DFT results

Task: estimate the HSE06 result for an Ag dopant on a Ga site in beta-Ga2O3 (charge 0, spin 1, on the Ga site with 6 O at a mean 2.00 Å, about Cs symmetry, nucleus: Ga with 4 O at 1.83 to 1.86 Å, 3.36 Å from the atom with the most spin, mean of 2 alike).
Answer: nuclear quadrupole coupling constant (NQCC) of gallium-69 13.0 MHz, η 0.73, integrated spin magnetization in the atom's Voronoi volume 0.001 electrons, net s-electron spin within the atom's projector augmented-wave sphere -0.001 electrons, integrated p spin density inside the atomic PAW sphere -0.001 electrons and d-orbital spin population in the atom's PAW sphere 0.003 electrons

Task: estimate the r2SCAN result for a Ga atom (bonded to 4 O; 1.83 Å from the defect) at an O vacancy with one H 2.5 Å away (charge +1; as H on metal; the missing O was bonded to 3 Ga; the metals nearest to the vacant site are Ga at 1.8 Å, Ga at 2.2 Å, Ga at 2.3 Å, Zn at 2.8 Å and Ga at 3.1 Å) in In-Ga-Zn oxide (amorphous, 1:4:1 metal atomic ratio) (remark: not checked against measurements; a learned potential made the glass; without the cell's charged background, about 0.2 eV higher per unit of positive charge; with the core hole its sign may differ).
Answer: Ga 1s binding energy shift in the initial-state approximation, relative to the Ga mean in the pristine film 0.17 eV and Ga 1s binding energy shift without final-state effects, relative to the same atom in the absence of the defect 0.37 eV

Q: What does RPBE//rev-vdW-DF2 give for SiH3Cl* scission to SiH2Cl* + H* on Si-terminated PtSi (011) (axis convention b < a < c) precovered by 6.3 Cl nm⁻² (in-plane cell area 1.58 nm²) (remark: not checked against measurements; the surface itself rearranges)?
A: The surface reaction energy ΔE, each adsorbate in its own cell is 0.53 eV.

Task: estimate the r2SCAN+rVV10 result for a 2-atom Bi cluster on hydroxylated monoclinic HfO2(-111), with 2.3 terminal OH and 2.3 bridging OH per nm² (lowest flat-lying form).
Answer: d_min(Bi-Bi) in the cluster 2.78 Å, shortest bond length to surface O 2.37 Å, Bader net charge on the supported cluster (positive = electron-deficient) 0.16 e, cluster net spin magnetic moment from Hirshfeld analysis 0.0 μB and E_adh, frozen free-cluster reference (positive = bound) 1.18 eV

Task: estimate the r2SCAN+rVV10 result for the reaction Si-O + HCl → Si-Cl + H-O of one molecule with one Si-O bond in a-SiOₓ (x = 1.75, Si40O70 model) (attack at the Si of one SiO4 unit, 1.62 Å bond taken as typical, leaving O shared by 2 Si with a bridging angle of 127°) (remark: this method missed its lab check on reaction energies; the glass is a bond-switching model).
Answer: Gibbs energy of reaction Δ_rG (25 °C, all partial pressures 1 bar) 1.71 eV, Gibbs energy of reaction Δ_rG (400 °C, all partial pressures 1 bar) 2.28 eV and Gibbs energy of reaction Δ_rG (900 °C, all partial pressures 1 bar) 3.00 eV

Q: What does r2SCAN+rVV10 give for a C atom (in C2H6Si; bonded to 3 H and Si) of reacted SiMe3Cl (split into C2H6Si (on Ta), CH3 (on Ta) and Cl (on Ta)) on bare θ-TaN(0001), ending in Ta (at a coverage of 1.12/nm²) (remark: the surface is metastable, as it has a lower form; other products may be lower)?
A: The d_C-H is 1.09 Å, the d_C-Si is 1.88 Å and the vertical position with respect to the top non-H surface atom prior to adsorption is 3.7 Å.

Task: estimate the HSE06 ΔSCF on r2SCAN geometries result for an In atom (neighbours O at 2.07, 2.09, 2.14, 2.15 and 2.24 Å; nearest metal Zn at 2.92 Å; 2.34 Å from the defect) at an O vacancy (charge +2; the missing O was bonded to 2 In and 1 Zn; nearest metals Zn at 2.3 Å, In at 2.3 Å, In at 2.5 Å, Zn at 3.0 Å and Zn at 3.1 Å) in amorphous InZnO_x (In/Zn = 5/1) (remark: not checked against measurements; a learned potential made the glass; without the cell's charged background, about 0.2 eV higher per unit of positive charge).
Answer: In 3d core-level shift (CLS) from the mean In binding energy in the pristine film 0.39 eV

Task: estimate the r2SCAN+rVV10 result for a gain peak (mostly the umbrella of CH3 bonded to C) in the infrared difference spectrum (after less before, reacting groups only, field normal to the surface, 20 cm-1 line width) of the step O-SiMe3* + AlMe2(OiPr) → O-AlMe(OiPr)* + SiMe4 (earlier: SiMe3(NMe2) binds at O-H and loses NMe2 as HNMe2) on hydroxylated α-cristobalite SiO2(101) (single silanols, 4.9 OH/nm²) (in-plane cell area of 1.6 nm²) (remark: such values missed their lab check in r2SCAN+rVV10; the product may have lower forms).
Answer: harm. freq. 1382 cm⁻¹

Task: estimate the optB88-vdW on rev-vdW-DF2 geometries result for an ordered monolayer of the alcohol C8H18O (R-OH → RO* + ½ H2, R = octyl) on clean rhodium (111) surface (grafting density 4.02 molecules/nm², 1 per simulation cell) (remark: not checked against measurements).
Answer: ΔE_rxn per molecule (vs uncoated surface + gas, negative if favourable) -1.25 eV

Task: estimate the r2SCAN result for a Zn atom (bonded to 4 O; 3.95 Å from the defect) at an O vacancy (charge +2; the missing O was bonded to 4 Zn; nearest metals Zn at 2.0 Å, Zn at 2.1 Å, Zn at 2.3 Å, Zn at 2.5 Å and Zn at 3.5 Å) in amorphous InZnO_x (In/Zn = 1/2) (remark: such values missed their lab check; a learned potential made the glass; includes a lasting rearrangement of the glass).
Answer: ⁶⁷Zn C_Q 22.1 MHz and quadrupole asymmetry parameter η 0.79

Task: estimate the DD-RSH-CAM result for interstitial N in ordered ZnSe0.25S0.75 (space group P-43m, cubic) (alloy with ordered site occupancies) (remark: a lower state may be missing; a further charge may be stable; this method missed its lab check).
Answer: highest stable charge state 1 e

Task: estimate the r2SCAN+rVV10//rev-vdW-DF2 result for the reaction TiF4* → TiF3* + F* on Al-terminated γ-TiAl(110) precovered with 8.8 H per nm² (1.37 nm² cell) (remark: the same calculation in rev-vdW-DF2 missed its lab check on clean surfaces' barriers; the slab's lower magnetic state isn't used).
Answer: forward activation barrier from the adsorbed reactant 1.34 eV, energy of the activated complex relative to the reactant in the gas phase -1.50 eV and transition-state destabilisation relative to the clean surface, both energies referenced to the gas (positive = less stable) 0.15 eV

Q: What does DD-RSH-CAM give for a Pb dopant on a Ga site in ordered Ga0.875Al0.125As (space group F-43m, cubic) (alloy with ordered site occupancy, 4a crystallographic site with 4 adjacent arsenic atoms, 2.46 Å away on average) (remark: this method missed its lab check)?
A: The highest stable charge state is 1 e.

Task: estimate the RPBE result for a single Co adatom on Ru(0001) with Pt in a quarter of its top layer (remark: not checked against measurements; the added element's arrangement is assumed).
Answer: surface migration energy by the hopping mechanism, easiest direction 0.484 eV

Q: What does r2SCAN+rVV10 give for the etch step SF4(g) → 2 F (each on 2 Zr) + SF2 (on 1 O), with the surface's Zr-O parted (SF4 breaking its S-F bond) on pristine monoclinic ZrO2(001) (surface area of 1.07 nm² per cell) (remark: not checked against measurements; the surface is metastable, as it has a lower form)?
A: The reaction energy relative to the separated reactants is -5.17 eV.

Q: What does r2SCAN give for a Cu dopant on an Al site in sapphire (Al2O3) (overall spin moment 1 μB when the defect charge is +1, 2 μB when it is 0) (remark: this method missed its lab check)?
A: The trap level E_t − E_v (0/+) is 0.18 eV and the trap depth E_c − E_t (0/+) is 6.98 eV.